Crystal  Space group  Functional  Remark  Hole effective mass (harmonic mean over directions) [mₑ]
HfO8Sn3  #21  r²SCAN  doubtful: two programs disagree under PBEsol  2.665